Computed values

ordered Hf₀.₅Zr₀.₅O₂ (space group Pc, monoclinic), Hf-site Mg, polar orthorhombic phase, Hf and Zr in alternate (001) planes, charge -1, spin 1/2, about C1 symmetry, nucleus: Hf with 7 O at 2.03 to 2.26 Å, 2.26 Å from the atom with the most spin / DD-PBE0 on HSE06 geometries (remark: the isotropic part lacks core polarization) / isotropic ¹⁷⁷Hf hyperfine coupling a: -15.0 MHz / axial ¹⁷⁷Hf hyperfine coupling b (A∥ = a + 2b): -0.65 MHz
baddeleyite-type hafnium oxide, O-site N next to O-site N, charge +3, spin 1/2, on the O site with 3 Hf at a mean 2.08 Å and the O site with 3 Hf at a mean 2.08 Å, about C1 symmetry, nucleus: Hf with 6 O at 2.03 to 2.23 Å and 1 N at 2.46 Å, 2.46 Å from the atom with the most spin / HSE06 (remark: the isotropic part lacks core polarization) / isotropic ¹⁷⁷Hf hyperfine coupling a: 20.5 MHz / axial ¹⁷⁷Hf hyperfine coupling b (A∥ = a + 2b): 3.07 MHz
hafnium silicate (space group I4₁/amd, tetragonal), H interstitial next to a H interstitial, charge -1, spin 1/2, about C2 symmetry, nucleus: Hf with 8 O at 2.11 to 2.31 Å, 3.1 Å from the atom with the most spin, mean of 2 alike / PBEsol on HSE06 geometries (remark: this charge is never the stable one; the isotropic part lacks core polarization) / isotropic ¹⁷⁷Hf hyperfine coupling a: 8.68 MHz / axial ¹⁷⁷Hf hyperfine coupling b (A∥ = a + 2b): 0.38 MHz